DFT results

Al2 Ca1 Mg3 Na2 S8 (P1) was studied in DFT-r2SCAN, where its hydrostatic piezoelectric coefficient d$_{h}$ equals 8.7 pC/N, its maximum shear piezoelectric coefficient equals 45.7 pC/N and its maximum thickness-shear electromechanical coupling coefficient k² equals 27.7 %. B1 H1 O2 (Cc) was studied in DFT-r2SCAN, where its hydrostatic piezoelectric coefficient d$_{h}$ equals 11.6 pC/N, its maximum shear piezoelectric coefficient equals 18.8 pC/N, its maximum thickness-shear electromechanical coupling coefficient k² equals 16.0 % and its piezoelectric sensing figure of merit of a clamped film equals 12.2 GV/m. Within DFT-r2SCAN, Ba1 Ga2 S6 Si1 (P1) is found to have a hydrostatic piezoelectric coefficient d$_{h}$ of 6.4 pC/N, a maximum shear piezoelectric coefficient of 23.6 pC/N and a maximum thickness-shear electromechanical coupling coefficient k² of 4.4 %. Within DFT-r2SCAN, Ac1 Al1 N2 (P2$_{1}$2$_{1}$2$_{1}$) is found to have a hydrostatic piezoelectric coefficient d$_{h}$ of 0.0 pC/N, a maximum shear piezoelectric coefficient of 7.6 pC/N and a maximum thickness-shear electromechanical coupling coefficient k² of 0.8 %. F6 Sn1 Ti1 (P1) was studied in DFT-r2SCAN, where its hydrostatic piezoelectric coefficient d$_{h}$ equals 40.4 pC/N, its maximum shear piezoelectric coefficient equals 82.7 pC/N and its maximum thickness-shear electromechanical coupling coefficient k² equals 13.6 %. Within DFT-r2SCAN, Ga1 O3 Sc1 (R3c) is found to have a hydrostatic piezoelectric coefficient d$_{h}$ of 7.5 pC/N, a minimum principal piezoelectric strain coefficient for a field along the polar axis of 0.5 pC/N, a maximum shear piezoelectric coefficient of 6.6 pC/N and a maximum thickness-shear electromechanical coupling coefficient k² of 2.0 %. Within DFT-r2SCAN, Mg1 O6 Ti1 W1 (R3) is found to have a hydrostatic piezoelectric coefficient d$_{h}$ of 10.7 pC/N, a minimum principal piezoelectric strain coefficient for a field along the polar axis of 0.6 pC/N, a maximum shear piezoelectric coefficient of 126.2 pC/N and a maximum thickness-shear electromechanical coupling coefficient k² of 57.2 %. ordered Sc$_{0.5}$Al$_{0.5}$N (Pmc2$_{1}$) was studied in DFT-r2SCAN, where its hydrostatic piezoelectric coefficient d$_{h}$ equals 21.5 pC/N, its minimum principal piezoelectric strain coefficient for a field along the polar axis equals -30.8 pC/N, its maximum shear piezoelectric coefficient equals 78.4 pC/N, its maximum thickness-shear electromechanical coupling coefficient k² equals 50.4 % and its piezoelectric sensing figure of merit of a clamped film equals 20.5 GV/m. Within DFT-r2SCAN, SiC3 (P63mc) is found to have a hydrostatic piezoelectric coefficient d$_{h}$ of 0.1 pC/N, a minimum principal piezoelectric strain coefficient for a field along the polar axis of -0.1 pC/N, a maximum shear piezoelectric coefficient of 3.4 pC/N and a maximum thickness-shear electromechanical coupling coefficient k² of 0.3 %.